Computed values

[LAK on r2SCAN geometries] amorphous In-Ga-Zn oxide (In:Ga:Zn = 1:4:1), O atom (bonded to 1 In and 2 Ga; 2.41 Å from the defect) at interstitial H (charge +1; as a hydroxyl; nearest metals Ga at 2.5 Å, In at 2.7 Å, Ga at 2.8 Å, In at 3.1 Å and Ga at 3.2 Å) (remark: such values missed their lab check; a learned potential made the glass): ¹⁷O NMR quadrupolar coupling parameter C_Q = 3.67 MHz
[HSE06 (relaxed in HSE06)] interstitial O in amorphous In-Ga-Zn oxide (In:Ga:Zn = 2:1:2), at a site where it rests at charge 0 as a peroxide ion, with O bonded to Zn at 1.95 Å, In at 2.14 Å, and O bonded to In at 2.17 Å, In at 2.34 Å (remark: a learned potential made the glass; not checked against measurements, and a related check on crystals missed; one site in one model): U_eff = -0.83 eV
[DFT-LDA] antiparallel bilayer of BN midway between Ab Ba and Ab Cb stacking, stacking sequence read from the bottom up, capital letters denote anions (remark: not checked against measurements): energy relative to Ab Ba stacking = 4.86 meV per unit cell, vertical distance between the nearest atomic planes of adjacent layers = 3.294 Å
[r2SCAN+rVV10] SiMe3(OH) adsorbed on amorphous SiO2 with 4.1 OH per nm², undissociated, 0.69 molecules/nm² (remark: this method missed its lab check; one small patch, and a learned potential made the glass; the surface is metastable, as it has a lower form): adsorption energy (negative if bound) = -1.13 eV
[r2SCAN+rVV10] amorphous-phase Zr2Al2O7, reaction Al-O + H2O → Al-OH + H-O of one molecule with one Al-O bond, average of 3 typical bonds (remark: barely checked against measurements; a learned potential made the glass; probably about 0.2 eV too low, to judge by coupled cluster on molecules; the search is unsure in glasses with a metal; many such bonds gave no path; at some sites the attacked bond doesn't fully break; at some sites a higher saddle may lie on the way): energy of the activated complex relative to the free gas and the bare glass = 1.27 eV
[scalar-relativistic CCSD(T)] an isolated pair of neutral Ca and Hf atoms, lowest electronic state found, classical scattering by the repulsive part of the potential, by centre-of-mass energy (remark: not checked against measurements): cross section for momentum transfer at an energy of 100 eV = 4.29 Å², cross section for momentum transfer at an energy of 300 eV = 2.62 Å², cross section for momentum transfer at an energy of 1000 eV = 1.42 Å²
[HSE06-D3//r2SCAN+rVV10] AlEt3 adsorbed on bare monoclinic HfO2(-111), coverage 0.76 per nm², intact (remark: not checked against measurements; counts from the monomer, though the vapour can be largely dimers): adsorption energy (negative if bound) = -2.86 eV
[CCSD(T)//ωB97X-D3(BJ)] the gas-phase ion-pair formation e⁻ + ZrHCl2 → ZrCl2⁺ + H⁻ + e⁻ (remark: not checked against measurements): thermodynamic threshold (T = 0 K) = 9.65 eV
[rev-vdW-DF2] Ru(0001) with adsorbed CH3C(CH2)CH3 (remark: this method missed its lab check on binding energies): adsorption free energy in the harmonic approximation at 200 °C and 10 Pa = -0.22 eV, adsorption free energy in the harmonic approximation at 300 °C and 10 Pa = 0.05 eV, adsorption free energy in the harmonic approximation at 400 °C and 10 Pa = 0.32 eV
[rev-vdW-DF2 on r2SCAN+rVV10 geometries] amorphous-phase AlN, one He atom (remark: not checked against measurements; a learned potential made the glass; in some cells counted from a lower form of the glass): energy barrier for permeation from the gas phase to the highest saddle point on the most favourable path through the glass, median across 5 simulation cells = 2.47 eV, median diffusion activation energy E_D (5 cells, maximum along the most favourable pathway through the glass, measured from the most stable site) = 1.88 eV
[B3LYP-D4/C-PCM with no outer waters] aqueous [Ce(C2H5O7P2)(OH)(H2O)5]⁻, square antiprismatic, doublet, ligand bound by 2 phosphoryl O, protonated at alcohol O and phosphoryl O; ligand, in any protonation state: 1-hydroxyethane-1,1-diphosphonate: O–H bond length for the most positively charged H = 0.970 Å, ZPVE = 598.5 kJ mol⁻¹, coordination number of Ce = 8
[hybrid DFT (HSE06)] V_N near the Si3N4/GaN interface on the polar faces of GaN, 3.4 Å from the Ga-face GaN (0001) interface (interface 1) into the amorphous Si3N4, bonded to 3 Si (remark: one site in one model): net spin polarization N↑ − N↓ in charge state -1 = 0.00 Bohr magnetons, minimum Si–Si distance across the vacancy (q = -1) = 2.48 Å
[r2SCAN + transition-state theory with r2SCAN vibrations] single Si adatom on C40 NbSi2(11-20) with mixed Nb/Si termination, unreconstructed, termination with the lowest surface energy (remark: this method missed its lab check on pure metals' adatoms; this ideal face wouldn't be stable in equilibrium): decimal logarithm of the defect diffusivity in cm²/s for surface migration across [001] at 300 °C = -12.4
[r2SCAN+rVV10//rev-vdW-DF2] Mo(321) with adsorbed MoOI4 (remark: the same calculation in rev-vdW-DF2 missed its lab check on binding energies; some starts fell apart, so it may be short-lived): adsorption free energy in the harmonic approximation at 200 °C and 10 Pa = -7.83 eV, adsorption free energy in the harmonic approximation at 300 °C and 10 Pa = -7.54 eV, adsorption free energy in the harmonic approximation at 400 °C and 10 Pa = -7.25 eV
[r2SCAN on HSE06 geometries] InGaZnO4 in P2/m, N substituting for O (N_O), Ga and Zn ordered in rows, charge +1, spin 1, on the O site with 2 Ga and 2 Zn at a mean 1.99 Å, about Cs symmetry, nucleus: In with 6 O at 2.14 to 2.21 Å, 4.59 Å from the atom with the most spin, mean of 2 alike (remark: this charge is never the stable one; the isotropic part lacks core polarization): isotropic part of the ¹¹⁵In hyperfine interaction = -13.9 MHz, ¹¹⁵In dipolar hyperfine coupling T (A∥ = A_iso + 2T) = 0.63 MHz
[hybrid DFT (HSE06)] 3C-SiC in F-43m, Pt on Si's site: d_min(Pt–C), q = +2 = 1.99 Å, Pt off-site displacement, q = +2 = 0.01 Å, d_min(Pt–C), q = +1 = 2.01 Å, Pt off-site displacement, q = +1 = 0.01 Å, d_min(Pt–C), q = 0 = 2.03 Å, Pt off-site displacement, q = 0 = 0.00 Å